Calculated properties

| formula | system | functional | remark | core-level Rh 3d5/2 binding energy (from the Fermi level, calibrated to one measured line) [eV] | core-level Rh 3d5/2 binding-energy shift (relative to the substrate's own line) [eV] |
|---|---|---|---|---|---|
| clean (111) surface of rhodium | surface Rh atom (bonded to 9 Rh, and to Cl and Si of the adsorbate; 0.1 Å above the adsorbate-free surface's top heavy atom; one of 2 alike) beside reacted Si2Cl6 (split into 2 × Cl2Si (on Rh) and 2 × Cl (on Rh)), coverage 1.01 per nm² | RPBE ΔSCF on r²SCAN+rVV10 geometries | its lab check passed, but had no case like this; other products may be lower | 306.88 | -0.34 |